First-principles data

Compound, Case, Theory, Remark, Result
gaseous InMe2(SiCl3), name: dimethyl(trichlorosilyl)indium, PBE0-D3(BJ)//ωB97X-D3(BJ), not checked against measurements, vertical ionization energy 8.88 eV; adiabatic ionization energy 8.03 eV; vertical electron affinity 0.66 eV; adiabatic electron affinity 1.30 eV; anion vertical detachment energy 2.12 eV
gaseous Ru(C6H6), name: (benzene)ruthenium, ωB97M-V//ωB97X-D3(BJ), not checked against measurements, vertical ionization energy 6.17 eV; adiabatic ionization energy 6.14 eV; vertical electron affinity 0.21 eV; anion vertical detachment energy 0.21 eV